Calculated properties

Formula & System & Method & Remark & C_Q(¹⁷O) [MHz] \\
\hline
amorphous InGaZnO$_4$ generated with a cooling rate of 3 K/ps & O atom (bonded to 1 In and 2 Ga; 2.55 Å from the defect) at an O vacancy holding one H (charge -1; as H on metal; the missing O was bonded to 2 In and 1 Zn; nearest metals Zn at 1.4 Å, Ga at 1.5 Å, In at 2.4 Å, Zn at 2.9 Å and Zn at 3.5 Å) & HSE06 on r2SCAN geometries & such values missed their lab check; a learned potential made the glass; metals trap two of the electrons, and in HSE06 such forms are almost never as stable as charge +1 & 5.44 \\